{"compound": "α-Al2O3", "space_group": "R-3c", "system": "Ca on Al's site, charge 0, spin 1/2, about C1 symmetry, nucleus: Al with 6 O at 1.85 to 1.97 Å, 2.85 Å from the atom with the most spin", "method": "PBEsol on HSE06 geometries", "quadrupole coupling constant CQ(²⁷Al) [MHz]": 1.21, "site spin magnetisation (Voronoi-cell integration) [electrons]": -0.003}
{"compound": "wurtzite AlN", "space_group": "No. 186", "system": "Mg–Zr complex (MgAl–ZrAl), charge -1, spin 1/2, about Cs symmetry, nucleus: Al with 4 N at 1.84 to 1.90 Å, 3.25 Å from the atom with the most spin, mean of 2 alike", "method": "hybrid DFT (HSE06)", "quadrupole coupling constant CQ(²⁷Al) [MHz]": 2.89, "ηQ": 0.88, "site spin magnetisation (Voronoi-cell integration) [electrons]": 0.007, "s-projected spin magnetization within the atom's PAW sphere [electrons]": 0.002, "p contribution to the site's PAW-sphere spin magnetisation [electrons]": 0.002, "Nd↑ − Nd↓ in the atom's PAW sphere [electrons]": 0.001}